Computed values

HISS gives Ca3Cd2Cu2As4 (P-3m1) a calculated VBM–CBM gap of 1.25 eV.